DFT results

Formula	Case	Theory	Remark	Result
aminated monoclinic HfO2(001) with 3.8 × 10¹⁴ cm⁻² bridging NH2 and 3.8 × 10¹⁴ cm⁻² bridging OH	reaction Hf(NMe2)4 → HfC8H24N4(H)* (in which the surface's O-H bond parts, with what it took from the surface in brackets; Hf(NMe2)4 = tetrakis(dimethylamido)hafnium), simulation cell cross-section 1.06 nm²	ωB97M-V//r2SCAN+rVV10	not checked against measurements; the slab has a lower form	reaction energy from the separated reactants to the adsorbed products, with the surface annealed -2.34 eV
bare Cu(111)	inhibitor layer of isopropanol (bound by iPrOH → C3H7O* + ½ H2), 1.48 nm² cell, 0.7 molecules per nm²	r2SCAN+rVV10	-	work function 4.48 eV
bare W(110) slab	reaction MoCl5 → MoCl4* + Cl* at a full inhibitor layer of phenol (bound by phenol → C6H5O* + ½ H2; 2.7 per nm²), simulation cell cross-section 1.48 nm²	r2SCAN+rVV10	not checked against measurements; a higher saddle may lie on the way; the inhibitors move aside, over an unknown barrier	transition-state energy relative to the separated reactants -0.97 eV; ETS − EIS, with the adsorbed state as initial state (IS) 1.18 eV; shift of the transition-state energy by the inhibitor, inhibited less uninhibited surface, each at its best site 5.79 eV
methylated amorphous SiO2 (a model of SiOCH), with 2.8 Si-CH3 and 1.4 OH per nm², carrying the product of O-H* + Mo(C6H6)2 → O-Mo(C6H6)(C6H6·H)*	H2 adsorbed, simulation cell cross-section 1.45 nm²	rev-vdW-DF2//r2SCAN+rVV10	not checked against measurements; one patch of a glass that a learned potential made; the slab may have a lower form	energy change on adsorption of the intact molecule (negative if bound) -0.07 eV
clean TiN(100) surface	reaction [CH3O3S]* + Mo(CO)6 → [CH3O3S]Mo(CO)5* + CO at a full inhibitor layer of methanesulfonic acid (bound by MeSO3H → CH3SO3* + ½ H2; 5.6 per nm²), less one molecule per cell,, simulation cell cross-section 1.78 nm²	r2SCAN+rVV10	-	d(Mo–O) of the reacting pair at the TS 2.89 Å; d(Mo–C) of the reacting pair at the TS 2.99 Å
bare Ru(0001) slab	reaction HfCl4 → HfCl3* + Cl* at a full inhibitor layer of butyltrihydroxysilane (bound by Si(nBu)(OH)3 → SiC4H11O3* + ½ H2; 5.1 per nm²), less one molecule per cell,, simulation cell cross-section 1.57 nm²	r2SCAN+rVV10	the reference layer relaxed to a lower form	Bader partial charge on the reacting Ru atom in the transition-state structure 0.07 e; Bader partial charge on the reacting Hf atom in the transition-state structure 2.57 e; Bader partial charge on the reacting Cl atom in the transition-state structure -0.72 e